Within r²SCAN, the (110) surface of MnFe2Pt2Ni (P4/mmm) (7.6 Å film) (remark: not the ground state; doubtful: it includes the strain energy of another functional's geometry) is found to have a specific surface energy of 1.98 J/m².
Within HISS, the (11-20) surface of BaAlSnH (P3m1) (9.1 Å film) is found to have a calculated band gap of 0.93 eV.
a (11$\bar{2}$0)-oriented Ti$_2$Ni$_3$Si$_4$ surface (No. 164) (5.7-Å-thick slab) was studied in r²SCAN, where its specific surface energy equals 1.85 J/m².
Tungsten substituting for molybdenum in TiMoCoAl (No. 216) (site fraction 1/8) was studied in optB86b-vdW (remark: doubtful: it includes the strain energy of another functional's geometry), where its substitutional energy equals 0.24 eV.
Within PBEsol+DMFT, Si substituting for Mo in wolframite-type NiMoO4 (P2/c) (1 in 4) (remark: not the ground state) is found to have a largest long-lived d-shell local moment in the paramagnetic state of 1.750 Bohr magnetons and a maximum instantaneous local moment of a d shell of 1.835 Bohr magnetons.
Within r²SCAN, a neutral zirconium-on-hafnium antisite in HfZrGe$_2$ (No. 166) (28-atom cell, chemical potentials of the pure elements) is found to have a defect formation energy of -0.35 eV.
Within r²SCAN, tellurium substituting for bromine in Sr$_2$CuO$_2$Br (No. 166) (site fraction 1/4) is found to have a calculated widest DOS gap near the Fermi level E$_F$ of 2.798 eV and a calculated gap between the highest occupied and lowest unoccupied levels of 0.000 eV.
Within AM05, a neutral Ag vacancy (site 3 of 3) in Ag5Al (P4/mmm) (24-atom cell, Ag-rich) (remark: doubtful: it includes the strain energy of another functional's geometry) is found to have a defect formation energy of 1.23 eV.
a (11$\bar{2}$0)-oriented TaCo$_2$NiSi$_5$ surface (No. 156) (5.7-Å-thick slab) was studied in r²SCAN, where its work function equals 4.78 eV.
Within HSE, Ta$_2$NbWSi$_8$ (No. 10) is found to have a DOS near E$_F$ (about ±0.4 eV) of 0.211 states/eV per atom.
A neutral lithium-site vacancy in Li$_2$UN$_2$ (No. 164) (30-atom cell, chemical potentials of the pure elements) was studied in SCAN+rVV10 (remark: doubtful: it includes the strain energy of another functional's geometry), where its defect formation energy equals -0.09 eV.
Within r2SCAN-L, a neutral Nb-on-V antisite (site 2 of 3) in NbVC (P3m1) (36-atom cell) is found to have a DOS near E$_F$ (about ±0.4 eV) of 0.568 states/eV per atom.
Within HSE, silicon substituting for aluminum (site 2 of 3) in In$_4$Al$_3$P$_3$As$_4$ (No. 8) (site fraction 1/9) is found to have a calculated gap between the highest occupied and lowest unoccupied levels of 0.000 eV.
Iron substituting for nickel in Ta$_2$Rh$_5$Ni (No. 55) (site fraction 1/4) was studied in r2SCAN+rVV10 (remark: doubtful), where its net spin magnetization integrated over the cell equals 2.291 Bohr magnetons.
Nb2PtPd9 (P4/mmm) was studied in HSE, where its DOS near E$_F$ (about ±0.4 eV) equals 0.307 states/eV per atom.
A neutral indium-on-zinc antisite in CaZnIn (No. 157) (27-atom supercell) was studied in r²SCAN, where its mean outward relaxation of the nearest neighbours around the defect equals 0.103 Å and its largest displacement of a host atom equals 0.135 Å.
Within BLYP, the (010) surface of Ti2Nb3N5 (C2/m) (8.6 Å film) (remark: doubtful: it includes the strain energy of another functional's geometry) is found to have a specific surface energy of 0.73 J/m².
Hf substituting for Ta in Ta2Mo9 (P-1) (1 in 6) was studied in r2SCAN+D3(BJ)-ATM+SOC, where its DOS near E$_F$ (about ±0.4 eV) equals 0.471 states/eV per atom.
Within r²SCAN, a neutral nitrogen interstitial in IrRh$_2$Al$_8$ (No. 1) (33-atom cell, chemical potentials of the pure elements) is found to have a defect formation energy of -0.05 eV.
Within GGA-PBEsol, a (100)-oriented BaMgY$_2$O$_5$ surface (No. 71) (3.8-Å-thick slab) is found to have an E$_{vac}$ − E$_{CBM}$ of 1.67 eV.
Silicon substituting for gallium (4-fold site) in Ga$_4$AlN$_3$P$_2$ (No. 5) (site fraction 1/12) was studied in GGA-PBEsol, where its substitutional energy equals 0.39 eV.
Within LDA, K4W2OCl10 (I4/mmm) is found to have a DOS near E$_F$ (about ±0.4 eV) of 0.609 states/eV per atom.
Within LDA, the (11-20) surface of KZn4P3 (R-3m) (6.0 Å film) is found to have a calculated E$_g$^dir of 0.578 eV.
Within GGA-PBEsol, Y$_4$HfRh$_5$ (No. 123) is found to have a bulk modulus B$_0$ of 132 GPa.